{"formula": "2H-SiC", "sg": "#186", "xc": "PET-OMat-S (machine-learned potential)", "total energy with respect to the P3m1 structure [meV per atom]": 5.79}